First-principles data

The (001) surface of Al4GeO8 in C2/m (7.6 Å film) was studied in MACE-MPA-0 (machine-learned potential), where its surface energy equals 1.14 J/m².

Within optB88-vdW, trigonal HfTiSSe₃ in P3m1 is found to have a density of states within about 0.4 eV of the Fermi level of 0.201 states/eV per atom.

In experiments on CaMoO4 (I41/a), the density is 4.256 g/cm³ (scheelite, 298 K, X-ray diffraction) and a = 5.226, c = 11.43 Å (scheelite, 298 K, X-ray diffraction). Within DFT-LDA, tetragonal CaMoO₄ in I4₁/a is found to have a density of 4.555 g/cm³, a mean distance to the nearest neighbour of 1.872 Å, a lattice constant a of 5.135 Å, a lattice constant c of 11.06 Å and a mean distance from Mo to its 4 nearest neighbours of 1.771 Å.

a (110)-oriented tetragonal TiCrN₂ surface in P4/mmm (thickness t = 8.3 Å) was studied in DFT-LDA, where its work function equals 3.71 eV.

In experiments on TlInSe2 (I4/mcm), the smallest direct gap is 1.36 eV (TlSe type, single crystal, forbidden direct transition, extrapolated to zero pressure, optical absorption). TlSe-type TlInSe₂ was studied in r2SCAN meta-GGA, where its calculated smallest direct gap equals 0.847 eV.

2H-Ag was studied in DFT (PBE), where its density of states within about 0.4 eV of the Fermi level equals 0.283 states/eV per atom.

A neutral missing Si atom (V_Si) (site 9 of 11) in monoclinic Ge₃Si₁₁ in Cm (supercell of 56 atoms, under germanium-rich conditions) was studied in RPBE (remark: doubtful: it includes the strain energy of another functional's geometry), where its formation energy equals 2.90 eV.

Within DFT (PBEsol), a thin film exposing the (112̄0) face of AlSb (~11 Å thick) is found to have an ionization potential of 5.04 eV.